adsorbate-free Cu(100), surface Cu atom (bonded to 8 Cu, and to Zn of the adsorbate; level with the adsorbate-free surface's top heavy atom; one of 4 alike) beside the adsorbed product of the step ZnEt2 → ZnEt* + Et*, adsorption density 0.99 nm⁻²; r2SCAN ΔSCF on r2SCAN+rVV10 geometries (remark: its lab check passed, but had no case like this; the product may have lower forms); Cu 2p3/2 core-level binding energy relative to EF (calibrated against one experimental peak): 932.64 eV; Cu 2p3/2 chemical shift referenced to the substrate's own Cu 2p3/2 line: -0.16 eV; Cu 2p3/2 BE shift from the substrate line (initial-state part only): -0.32 eV; core-hole screening contribution to the Cu 2p3/2 BE shift relative to the substrate signal: 0.16 eV